## substitutional Y at the Hf site in amorphous HfO2 between two Ru(0001) electrodes, 2.7 Å from the outermost atomic plane of the electrode at interface 1, coordinated by 5 O and 3 Ru, 10.5×10¹³ cm⁻²
LAK results
remark: one site in one model; far spins add noise; not checked against measurements
formation energy at the electrode's Fermi level (against hcp Y and hcp Hf): -0.14 eV